Within r2SCAN, La5Al9 (space group R-3m) (remark: metallic, and in good metals electrons carry most of the heat) is found to have a ratio of bulk modulus to shear modulus of 1.58, a speed of longitudinal sound waves of 5.04 km/s, a shear-wave speed cs of 2.96 km/s, a vm of 3.28 km/s, a Debye characteristic temperature of 340 K and a κph,min of 0.74 W/mK.
In5Co2Zr2Hf2 (space group P2/m) was studied in r2SCAN (remark: metallic, and in good metals electrons carry most of the heat), where its ratio of bulk modulus to shear modulus equals 1.63, its speed of longitudinal sound waves equals 4.48 km/s, its shear-wave speed cs equals 2.60 km/s, its vm equals 2.89 km/s, its Debye characteristic temperature equals 317 K and its κph,min equals 0.73 W/mK.
Within r2SCAN, LaIrGa5 (space group P4/mmm) (remark: metallic, and in good metals electrons carry most of the heat) is found to have a ratio of bulk modulus to shear modulus of 1.65, a speed of longitudinal sound waves of 4.48 km/s, a shear-wave speed cs of 2.59 km/s, a vm of 2.88 km/s, a Debye characteristic temperature of 318 K and a κph,min of 0.74 W/mK.
SrZrAs2O8 (space group C2/m) was studied in r2SCAN, where its ratio of bulk modulus to shear modulus equals 1.53, its speed of longitudinal sound waves equals 4.97 km/s, its shear-wave speed cs equals 2.93 km/s, its vm equals 3.25 km/s, its Debye characteristic temperature equals 392 K and its κph,min equals 0.99 W/mK.
Within r2SCAN, Ni2Sc5Si (space group I4/mcm) (remark: metallic, and in good metals electrons carry most of the heat) is found to have a ratio of bulk modulus to shear modulus of 3.00, a speed of longitudinal sound waves of 5.55 km/s, a shear-wave speed cs of 2.67 km/s, a vm of 3.00 km/s, a Debye characteristic temperature of 337 K and a κph,min of 0.86 W/mK.
Within r2SCAN, RhNb3C (space group Cmcm) (remark: metallic, and in good metals electrons carry most of the heat) is found to have a ratio of bulk modulus to shear modulus of 2.78, a speed of longitudinal sound waves of 6.24 km/s, a shear-wave speed cs of 3.08 km/s, a vm of 3.45 km/s, a Debye characteristic temperature of 418 K and a κph,min of 1.1 W/mK.
Within r2SCAN, CuNi12Ge3 (space group P4/mmm) (remark: metallic, and in good metals electrons carry most of the heat) is found to have a ratio of bulk modulus to shear modulus of 2.32, a speed of longitudinal sound waves of 5.96 km/s, a shear-wave speed cs of 3.12 km/s, a vm of 3.49 km/s, a Debye characteristic temperature of 467 K and a κph,min of 1.4 W/mK.
Within r2SCAN, Pt4RhTa (space group C2/m) (remark: metallic, and in good metals electrons carry most of the heat) is found to have a ratio of bulk modulus to shear modulus of 2.63, a speed of longitudinal sound waves of 4.67 km/s, a shear-wave speed cs of 2.35 km/s, a vm of 2.63 km/s, a Debye characteristic temperature of 316 K and a κph,min of 0.85 W/mK.